When Ga₂PtZr in Pnma is calculated with SOGGA11, the density of states within about 0.4 eV of the Fermi level is 0.253 states/eV per atom.

We ran PBEsol on a neutral In-on-Se antisite in Zr4InC2Se in P-6m2 (32-atom cell) and found that its density of states within about 0.4 eV of the Fermi level is 0.299 states/eV per atom.

We ran WC on an O-on-F substitution (2-fold site) in AlF₆In₂ in C2/m (doped with 8.33% oxygen) (remark: doubtful: the average over energy may be far from the value at the Fermi level itself, and can even change the other way) and found that its density of states within about 0.4 eV of the Fermi level is 0.148 states/eV per atom.

We ran HISS on C14 Co₂Ta (remark: doubtful: the cell isn't fully relaxed) and found that its density of states within about 0.4 eV of the Fermi level is 0.463 states/eV per atom, its spin polarisation near the Fermi level is -0.20 % and its largest spin moment on one atom is 2.141 μB.

We ran OFR2 on Ni2GeS4 in Fd-3m and found that its density of states within about 0.4 eV of the Fermi level is 0.707 states/eV per atom.

We ran HSE06 on a B-on-C substitution in AsC₂Ti₃ in P6₃/mmc (1 in every 16 substituted) and found that its density of states within about 0.4 eV of the Fermi level is 0.358 states/eV per atom.

When a neutral vacant Rh site in CrIr₂Rh in P4/mmm (32 atoms/cell) is calculated with AM05, the density of states within about 0.4 eV of the Fermi level is 0.951 states/eV per atom, the spin polarisation near the Fermi level is 34.25 % and the largest spin moment on one atom is 1.791 μB.

When a Sn-on-Sb substitution in C₂PSbSc₄ in P6̄m2 (1 in every 4 substituted) is calculated with r²SCAN, the density of states within about 0.4 eV of the Fermi level is 0.207 states/eV per atom.

When Al substituting for Ag in Ag in Fm-3m (1 in 27) is calculated with r²SCAN+D3(BJ) (remark: doubtful), the density of states within about 0.4 eV of the Fermi level is 0.306 states/eV per atom.

When neutral O at an interstitial site in Al₄CoCu₂ in R3̄m (28 atoms/cell) is calculated with r²SCAN, the density of states within about 0.4 eV of the Fermi level is 0.388 states/eV per atom, the spin polarisation near the Fermi level is -23.73 %, the net spin moment of the cell is 3.676 μB and the largest spin moment on one atom is 1.048 μB.

We ran r²SCAN on a Sn-on-Ga substitution (12-fold site) in Ga₁₂PtY₄ in Im3̄m (1 in every 24 substituted) (remark: doubtful) and found that its density of states within about 0.4 eV of the Fermi level is 0.275 states/eV per atom.

When a Zr-on-Gd substitution in B₄Gd in P4/mbm (1 in every 8 substituted) is calculated with r²SCAN, the density of states within about 0.4 eV of the Fermi level is 0.125 states/eV per atom, the spin polarisation near the Fermi level is -14.34 %, the net spin moment of the cell is 48.86 μB and the largest spin moment on one atom is 7.002 μB.